SiO on Si-terminated TaSi2(10-12)
functional: detailed balance with unit sticking on optB88-vdW//rev-vdW-DF2
remark: the same calculation in rev-vdW-DF2 missed its lab check on binding energies
log10(kd/s⁻¹) for desorption at 200 °C: -10.2
log10(kd/s⁻¹) for desorption at 300 °C: -5.6
log10(kd/s⁻¹) for desorption at 400 °C: -2.3

SiF3N(CH3)2 adsorbed on Si-terminated NbSi2(10-12)
functional: detailed balance with unit sticking on rev-vdW-DF2
remark: this method missed its lab check on binding energies
log10(kd/s⁻¹) for desorption at 200 °C: 11.9
log10(kd/s⁻¹) for desorption at 300 °C: 12.8
log10(kd/s⁻¹) for desorption at 400 °C: 13.4

SiClF3 adsorbed on the Ni/Si-terminated NiSi(111) surface
functional: detailed balance with unit sticking on r2SCAN+rVV10//rev-vdW-DF2
remark: the same calculation in rev-vdW-DF2 missed its lab check on binding energies
log10(kd/s⁻¹) for desorption at 200 °C: 12.8
log10(kd/s⁻¹) for desorption at 300 °C: 13.2
log10(kd/s⁻¹) for desorption at 400 °C: 13.4

cyclo[C(CO)CHCHCHCH]* on Rh(211)
functional: detailed balance with unit sticking on rev-vdW-DF2
remark: this method missed its lab check on binding energies
log10(kd/s⁻¹) for desorption at 200 °C: -20.7
log10(kd/s⁻¹) for desorption at 300 °C: -13.7
log10(kd/s⁻¹) for desorption at 400 °C: -8.9

O2 on Si-terminated Mo5Si3(110)
functional: detailed balance with unit sticking on optB88-vdW//rev-vdW-DF2
remark: the same calculation in rev-vdW-DF2 missed its lab check on binding energies; some starts fell apart, so it may be short-lived
log10(kd/s⁻¹) for desorption at 200 °C: -13.5
log10(kd/s⁻¹) for desorption at 300 °C: -8.3
log10(kd/s⁻¹) for desorption at 400 °C: -4.6

WOF2 adsorbed on Si-terminated tetragonal WSi2(112)
functional: detailed balance with unit sticking on rev-vdW-DF2
remark: this method missed its lab check on binding energies; some starts fell apart, so it may be short-lived
log10(kd/s⁻¹) for desorption at 200 °C: -18.0
log10(kd/s⁻¹) for desorption at 300 °C: -11.7
log10(kd/s⁻¹) for desorption at 400 °C: -7.3

CH3NCH2 on Si-terminated hexagonal MoSi2(10-11)
functional: detailed balance with unit sticking on r2SCAN+rVV10//rev-vdW-DF2
remark: the same calculation in rev-vdW-DF2 missed its lab check on binding energies
log10(kd/s⁻¹) for desorption at 200 °C: -4.4
log10(kd/s⁻¹) for desorption at 300 °C: -0.5
log10(kd/s⁻¹) for desorption at 400 °C: 2.3

AlH3(N(CH3)3) surface species on Al/Ir-terminated IrAl(110)
functional: detailed balance with unit sticking on rev-vdW-DF2
remark: this method missed its lab check on binding energies
log10(kd/s⁻¹) for desorption at 200 °C: -21.1
log10(kd/s⁻¹) for desorption at 300 °C: -14.5
log10(kd/s⁻¹) for desorption at 400 °C: -9.9

NO_ads on ruthenium (10-11)
functional: detailed balance with unit sticking on RPBE//rev-vdW-DF2
remark: the same calculation in rev-vdW-DF2 missed its lab check on binding energies
log10(kd/s⁻¹) for desorption at 200 °C: -5.2
log10(kd/s⁻¹) for desorption at 300 °C: -1.3
log10(kd/s⁻¹) for desorption at 400 °C: 1.4

AlFI2 adsorbed on Al/Ni-terminated NiAl(110)
functional: detailed balance with unit sticking on rev-vdW-DF2
remark: this method missed its lab check on binding energies; a bond is so stretched that an adsorbate may be little more than its pieces; some starts fell apart, so it may be short-lived
log10(kd/s⁻¹) for desorption at 200 °C: -4.9
log10(kd/s⁻¹) for desorption at 300 °C: -1.0
log10(kd/s⁻¹) for desorption at 400 °C: 1.7

[Al(CH3CH(CH2)CH3)2(Me-amd)] adsorbed on a (110)-oriented RhAl substrate with a mixed Al/Rh terminating layer, Me-amd: N,N'-dimethylacetamidinate
functional: detailed balance with unit sticking on r2SCAN+rVV10//rev-vdW-DF2
remark: the same calculation in rev-vdW-DF2 missed its lab check on binding energies
log10(kd/s⁻¹) for desorption at 200 °C: -2.9
log10(kd/s⁻¹) for desorption at 300 °C: 1.4
log10(kd/s⁻¹) for desorption at 400 °C: 4.4

AlH2Cl adsorbed on W(110)
functional: detailed balance with unit sticking on RPBE//rev-vdW-DF2
remark: the same calculation in rev-vdW-DF2 missed its lab check on binding energies; some starts fell apart, so it may be short-lived
log10(kd/s⁻¹) for desorption at 200 °C: -13.4
log10(kd/s⁻¹) for desorption at 300 °C: -8.2
log10(kd/s⁻¹) for desorption at 400 °C: -4.6

Al(N(CH3)2)F2(ads) on RuAl(100) with outermost Al layer
functional: detailed balance with unit sticking on RPBE//rev-vdW-DF2
remark: the same calculation in rev-vdW-DF2 missed its lab check on binding energies
log10(kd/s⁻¹) for desorption at 200 °C: -1.3
log10(kd/s⁻¹) for desorption at 300 °C: 2.2
log10(kd/s⁻¹) for desorption at 400 °C: 4.6

CH3OH adsorbed on N-terminated ε-TaN(10-11)
functional: detailed balance with unit sticking on RPBE//rev-vdW-DF2
remark: the same calculation in rev-vdW-DF2 missed its lab check on binding energies
log10(kd/s⁻¹) for desorption at 200 °C: 8.0
log10(kd/s⁻¹) for desorption at 300 °C: 9.3
log10(kd/s⁻¹) for desorption at 400 °C: 10.3

Ti(C6H6)2 adsorbed on an aluminum-terminated γ-TiAl(110) slab
functional: detailed balance with unit sticking on rev-vdW-DF2
remark: this method missed its lab check on binding energies
log10(kd/s⁻¹) for desorption at 200 °C: 9.6
log10(kd/s⁻¹) for desorption at 300 °C: 10.8
log10(kd/s⁻¹) for desorption at 400 °C: 11.5

CH3NCH2_ads on molybdenum (111)
functional: detailed balance with unit sticking on optB88-vdW//rev-vdW-DF2
remark: the same calculation in rev-vdW-DF2 missed its lab check on binding energies
log10(kd/s⁻¹) for desorption at 200 °C: -6.5
log10(kd/s⁻¹) for desorption at 300 °C: -2.3
log10(kd/s⁻¹) for desorption at 400 °C: 0.6